First-principles data

At the optB88-vdW//rev-vdW-DF2 level, the reaction Cu(C2H5)* + H* → Cu* + C2H6* on Al/Cu-terminated θ-CuAl2(101) (remark: the same calculation in rev-vdW-DF2 missed its lab check) shows an ETS − EIS, with the reactants adsorbed separately as the initial state of 1.09 eV.
According to PBEsol on HSE06 geometries, a B–S defect pair (B(Al)–S(N)) in wurtzite aluminum nitride (charge 0, spin 1/2, about Cs symmetry, nucleus: Al with 4 N at 1.87 to 1.93 Å, 3.09 Å from the atom with the most spin, mean of 2 alike) (remark: this charge is never the stable one; the sign means little, as η is near 1) has an aluminum-27 nuclear quadrupole coupling eQV_zz/h of 1.78 MHz.
At the LAK on r2SCAN geometries level, cubic SiC (3C, F-43m) with 3.12% of the carbon atoms replaced by thallium (1.5×10²¹ cm⁻³) (neutral dopants in a periodic supercell, undoped r2SCAN lattice parameters, without SOC) (remark: not checked against measurements; one dopant per cell can't show mixed charge states) shows a free carriers per dopant in the host bands of 0.00.
According to HSE06 ΔSCF on r2SCAN+rVV10 geometries, a surface O atom (bonded to 4 La; 0.8 Å below the adsorbate-free surface's top heavy atom) beside reacted HCOOH (split into CHO2 (on La) and H (on O)) on bare h-La2O3(0001) (surface coverage 0.83 nm⁻²) (remark: its lab check passed, but had no case like this; other products may be lower; a little less sure, as it converged slowly) has an O 1s binding energy (referenced to the vacuum level of the adsorbate-free surface, calibrated to one measured line) of 532.99 eV.
According to LAK on r2SCAN geometries, an In atom (bonded to 5 O; 3.03 Å from the defect) at an O vacancy holding two H (charge +2; as one H on metal and a hydroxyl; the missing O was bonded to 3 In and 1 Zn; nearest metals In at 2.1 Å, In at 2.1 Å, Zn at 2.5 Å, In at 2.6 Å and Zn at 3.2 Å) in amorphous phase of In-Ga-Zn-O with 2:1:3 cation stoichiometry (remark: such values missed their lab check, which had only other elements; a learned potential made the glass; the sign means little, as η is near 1) has a ¹¹⁵In quadrupole coupling C_Q (eQV_zz/h) of -171 MHz.
At the harmonic transition-state theory on rev-vdW-DF2 level, the dissociation step MoP(PF3)(ad) → MoP(ad) + PF3(ad) on β-Mo2N(001) with mixed Mo/N termination (remark: this method missed its lab check on barriers; an earlier saddle may be higher; further bonds break past the saddle) shows a log10 k_fwd (s⁻¹) at 200 °C of 7.5, a log10 k_fwd (s⁻¹) at 300 °C of 8.4, a log10 k_fwd (s⁻¹) at 400 °C of 9.1 and a base-10 logarithm of the per-site reverse rate constant in s⁻¹ at 300 °C and unit coverages of 11.1.
According to rev-vdW-DF2, a single Cu adatom on bare anatase TiO2(101) (remark: the same calculation in r2SCAN+rVV10 missed its lab check on metal adatoms) has an Ead, free-atom reference (negative for exothermic adsorption) of -2.120 eV.
According to DFT-PBEsol, intergranular diffusion of Re along the Σ5 (310)[001] symmetrical tilt boundary in fcc Ir (remark: the same calculation in r2SCAN missed its lab check) has a total activation energy for diffusion along [001] of 2.75 eV.
According to r2SCAN+rVV10, CF2 adsorbed on GaAs(100)-(2×2), ending in As dimers with one H each (coverage 0.78 per nm², intact) (remark: at best metastable, as a reacted form is lower in r2SCAN+rVV10; a bond of the surface opens) has a substrate deformation energy E_def,sub of 1.53 eV, an adsorbate distortion energy of 0.27 eV, an interaction term of the adsorption energy, with adsorbate and surface in their deformed geometries of -3.20 eV, a change in nonlocal dispersion energy on adsorption of -0.19 eV, an adsorption-induced change in zero-point energy of 0.08 eV and a highest-frequency harmonic mode of the adsorbate of 1000 1/cm.
At the HSE06 on r2SCAN geometries level, a Zn atom (bonded to 4 O; 2.63 Å from the defect) at interstitial H (charge -1; as a hydroxyl; nearest metals Zn at 2.6 Å, In at 2.7 Å, Ga at 2.8 Å, Zn at 2.8 Å and In at 2.8 Å) in amorphous phase of In-Ga-Zn-O with 5:1:6 cation stoichiometry (remark: such values missed their lab check; a learned potential made the glass; it may ionize in a larger cell; metals trap two of the electrons, and in HSE06 such forms are almost never as stable as charge +1) shows a ⁶⁷Zn NMR quadrupolar coupling parameter C_Q of 16.9 MHz.
According to r2SCAN ΔSCF on r2SCAN+rVV10 geometries, an F atom (bonded to 2 Zn of the surface) of reacted NF3 (split into NO (with O from the slab, on O) and 3 × F (on Zn)) on hydroxylated wurtzite ZnO(0001), with 5.6 bridging OH per nm² (coverage 0.92 per nm²) (remark: its lab check passed, but had no case like this; the slab has an unscreened polarization field; the slab's own field lowers the top's lines by roughly 0.2 eV against the substrate's; other products may be lower) has a F 1s binding energy (referenced to the vacuum level of the adsorbate-free surface, calibrated to one measured line) of 686.62 eV.
At the r2SCAN+rVV10 level, a gain peak (mostly the twist of CH2 bonded to two C) in the infrared difference spectrum (after less before, reacting groups only, field normal to the surface, 20 cm-1 line width) of the step Ru(chd)(CO)3 → Ru(chd)(CO)2* + CO (chd = 1,3-cyclohexadiene) on α-cristobalite SiO2(101) slab bearing 4.9 single silanols (≡Si-OH) per square nanometer of surface (1.6 nm² supercell) (remark: not checked against measurements; the product may have lower forms) shows an increase in IIR per cell, reported as one line of the same peak amplitude of 4.6 km/mol.
At the DFT-r2SCAN level, a Zn atom (neighbours O at 1.91, 2.01 and 2.05 Å; H at 1.64 Å; nearest metal Ga at 3.00 Å; 1.64 Å from the defect) at an O vacancy with one H 2.1 Å away (charge -1; as H on metal; the missing O was bonded to 1 In, 1 Ga and 1 Zn; the metals nearest to the vacant site are Zn at 1.5 Å, Ga at 1.6 Å, In at 2.4 Å, Ga at 3.1 Å and Zn at 3.3 Å) in amorphous phase of In-Ga-Zn-O with 1:3:2 cation stoichiometry (remark: not checked against measurements; a learned potential made the glass; the structure isn't a minimum in HSE06; metals trap two of the electrons, and in HSE06 such forms are almost never as stable as charge +1; without the cell's charged background, about 0.2 eV higher per unit of positive charge; with the core hole its sign may differ) shows a ΔEB(Zn 1s, initial state) with respect to the pristine-film Zn average of 0.09 eV and a Zn 1s binding energy shift in the initial-state approximation, relative to the same atom without the defect of 0.20 eV.
At the r2SCAN+rVV10 level, zinc- and tantalum-doped TiO2 anatase (1 Zn and 2 Ta in place of titanium in 16 formula units) (space group P-4m2, lowest-energy configuration sampled, fully relaxed at zero pressure) (remark: not checked against measurements) shows a lattice constant along the shortest axis of 3.788 Å, a second-longest unit-cell edge of 3.788 Å, a length of the longest unit-cell vector of 9.675 Å, a volume per formula unit of 34.71 Å³ and a largest deviation of an atom from its ideal position of 0.22 Å.
According to HISS, interstitial O near the interface of amorphous HfO2 on amorphous InGaZnO4 (0.0 Å into the amorphous HfO2 from interface 1, bonded to 2 O at charge +2, bonded to 1 Ga + 1 Hf + 1 Zn at charge -2, Fermi level at the VBM of amorphous InGaZnO4, against O2 molecules) (remark: one site in one model; not checked against measurements) has a defect formation energy E_f for q = +1 of -1.15 eV.
According to DFT-PBEsol, polar o-HfO2 with 6.25% of the cations replaced by Gd and 1.56% of the O sites left vacant as compensation ((001) film with εxx = εyy = -2% in the film plane, one Hf30Gd2O63 SQS supercell, homogeneous reversal, former spacer layers carrying the polarization afterwards and former polar layers acting as spacers) (remark: the same calculation in r2SCAN+rVV10 missed its lab check; real films switch at far lower fields) has a forward intrinsic coercive field (maximum-slope estimate from the switching path) of 14.0 MV/cm and an Ec,int from the path's maximum slope, backward direction of 9.2 MV/cm.
At the r2SCAN on HSE06 geometries level, C on O's site next to Ga on Zr's site in monoclinic ZrO2 (P21/c) (charge +2, spin 1/2, on the O site with 3 Zr at a mean 2.09 Å, about C1 symmetry, nucleus: O with 1 Ga at 1.93 Å and 3 Zr at 2.14 to 2.29 Å, 3.07 Å from the atom with the most spin) shows an oxygen-17 quadrupole coupling constant (QCC) of -2.53 MHz and a site spin magnetisation (Voronoi-cell integration) of 0.016 electrons.
According to r2SCAN-D4//ωB97X-D3(BJ), the abstraction YCl3(g) + CH3(g) → YCl2(g) + CH3Cl(g) (remark: the same calculation in ωB97M-V missed its lab check on activation energies; the saddle lies below the separated products) has a 298 K activation enthalpy for the doublet channel measured from the separated-reactant asymptote of 115.3 kJ mol⁻¹.
According to r2SCAN+rVV10, W(NtBu)2(NMe2)2 adsorbed on bare TiN(111), ending in Ti (non-dissociative adsorption, θ = 0.68 nm⁻²) (remark: partly dissociated, with a bond stretched by over 18%; may include a change of the slab's magnetic state; the slab's magnetism is unchecked; the slab's magnetism is probably much exaggerated; at best metastable, as a reacted form is lower in r2SCAN+rVV10) has a substrate deformation energy E_def,sub of 0.61 eV, an adsorbate distortion energy of 9.11 eV, an interaction term of the adsorption energy, with adsorbate and surface in their deformed geometries of -14.50 eV and a change in nonlocal dispersion energy on adsorption of -1.66 eV.
At the optB88-vdW//rev-vdW-DF2 level, the reaction SiH2Cl2* → SiHCl2* + H* on Si-terminated tetragonal WSi2(112) precovered with 9.6 CO per nm² (1.24 nm² cell) (remark: the same calculation in rev-vdW-DF2 missed its lab check on clean surfaces' barriers; the surface itself rearranges; the layer rearranges into a lower form than its reference; the layer has a lower arrangement that the search missed; counts from the reactant's rearranged layer; the top may be too high, as its layer is in a higher form than the reactant's; the search may have missed a lower arrangement of the layer; may include a further rebuilding of the surface; the layer is metastable; only an estimate, as no saddle converged) shows a transition-state energy relative to the adsorbed reactant of 2.06 eV.
At the PBEsol on r2SCAN geometries level, an extra Co atom in amorphous Hf2Si2O5N2 (charge +1, Fermi level at mid-gap, mean over cells' lowest sites) (remark: not checked against measurements; a learned potential made the glass) shows a solution energy referenced to bulk Co of 2.14 eV and an insertion energy relative to an isolated Co atom of -3.68 eV.
According to ωB97M-V//r2SCAN+rVV10, the reaction Sr* + 2 F* + 2 PMe3(g) → Sr vacancy + SrF2(PMe3)2(g) at a top Sr atom (originally bonded to 7 F) on (111)-oriented SrF2 surface (surface unit cell of 1.29 nm²) (remark: not checked against measurements) has an overall reaction energy, normalized per atom removed of 5.42 eV.
At the r2SCAN+rVV10 level, wurtzite-structure ZnO containing 16.7 at.% sodium and 16.7 at.% boron relative to total cations (fully relaxed, single Zn32Na8B8O48 SQS) (remark: not checked against measurements) shows an electromechanical coupling coefficient k_t² of 13.0 %.
At the PBEsol on rescaled r2SCAN geometries level, Br trapped at a vacancy of Co in CoSi (P213) (Br next to 7 Si and 6 Co, including the vacancy's formation, Br taken from Br2 gas, removed Co referred to the pure element) (remark: not checked against measurements) shows a solution energy E_sol excluding zero-point energy of 7.55 eV and a zero-point-corrected dissolution energy (zero-point term from r²SCAN) of 7.57 eV.
According to B3LYP-D4/C-PCM, the Si–N bond-breaking reaction between H3PO4 and SiF3-N(SiH3)2 (silicon nitride in the cluster approximation) under aqueous conditions (microsolvated by 2 extra waters, 1 mol/L etchant, associative route) (remark: this method missed its lab check; ωB97M-V's Si-N barriers are far below those from measured etch rates) has a G(top) − G(bottom) at 25 °C for the two points that set the ωB97M-V barrier of 41.5 kJ mol⁻¹.
At the rev-vdW-DF2//r2SCAN+rVV10 level, the reaction 1/2 H2(g) → H(surface) on Ge(111), with one H on each top Ge atom, after adsorbing 6.4 H per nm² (1.25 nm² cell) (remark: r2SCAN+rVV10 missed its lab check on metals; a rebuilt layer, which a real surface needn't reach) shows a mean energy of reaction for building up this coverage from zero of 0.24 eV and an average reaction energy from 4.8 per nm² to this coverage of 0.21 eV.
According to PBE0-D3(BJ)/SMD//B3LYP-D4, Ge–Si oxidation by HO2⁻(aq) in SiGe modeled as the Ge(SiH3)(OH)2-SiH3 cluster (multi-step oxidation in 1 M etchant, no added explicit water molecules) (remark: this method missed its lab check; with so few waters the separated reactants lie too high, so the etchant seems too reactive) has a free energy of the Si–O bond-forming transition state TS1 relative to the isolated reactants at 25 °C of -0.6 kJ mol⁻¹.
At the r2SCAN + harmonic transition-state theory level, a Si dangling bond (backed by two C and one O) near the interface of SiO2 on 3C-SiC(001) (0.7 Å into the 3C-SiC from interface 1, total charge 0, reaction: Si• + H2 → Si-H + H) (remark: one path at one site in one model; only H's modes are counted; no tunnelling; the same calculation in HSE06 missed its lab check) shows a forward-rate isotope ratio, H over D, at T = 125 °C of 4.0 and a forward-rate isotope ratio, H over D, at T = 400 °C of 2.6.
At the rev-vdW-DF2 level, the band of the bend of OH bonded to Ga (the lower in wavenumber of 2 such; one mode per cell) at the reacting site before the step O-HfCl3* + H2O → O-HfCl2(OH)* + HCl (earlier: HfCl4 binds at O-H and loses Cl as HCl) on InGaZnO4 (amorphous, surface OH: 6.9 nm⁻²) (1.2 nm² supercell) (remark: not checked against measurements; one small patch, and a learned potential made the glass; other bonds also changed, which the equation doesn't show) shows an IR intensity per cell with the field normal to the surface of 12 km/mol.
At the r2SCAN + defect scattering theory level, an added P atom in RhSi (rhodium silicide) (#62) (Si-site kick-out, with the displaced Si kept in the cell) (remark: not checked against measurements; only the initial slope, as a whole at.% may add far less; less reliable, as a host atom has left its site; may depend on the cell's size; probably only metastable against splitting into two defects; may not be converged with the cell's size) shows an orientationally averaged specific residual resistivity (dilute limit) of 209 μΩ cm per at.%, a specific residual resistivity along the a axis (dilute limit) of 427 μΩ cm per at.%, a b-axis residual resistivity per atomic percent in the dilute limit of 70.8 μΩ cm per at.% and a c-axis residual resistivity per atomic percent in the dilute limit of 131 μΩ cm per at.%.
At the RPBE on rescaled rev-vdW-DF2 geometries level, Hf in place of one Si atom 3.4 Å below the Si/Ti-terminated TiSi(210) surface (axes b < c < a) (remark: the same calculation in rev-vdW-DF2 missed its lab check on pure metals) shows an energy to replace one silicon atom with hafnium using the elemental solids as reservoirs of 3.65 eV and a segregation energy relative to the equivalent site 5.0 Å below the surface (negative if this site is favored) of 0.21 eV.
At the HISS + one-dimensional multiphonon theory with HSE06 coupling level, a W monovacancy in 2H-tungsten diselenide (μ_tot(q = 0) = 2 μB, μ_tot(q = -1) = 3 μB, q = 0 in a metastable atomic configuration) (remark: the spin is unsure; the carrier changes its orbital on the way; from an extrapolated curve; other routes probably dominate; such values missed their lab check badly, and real capture can be far faster) shows a direct multiphonon hole capture cross-section at room temperature, charge state -1 of 8.6e-20 cm².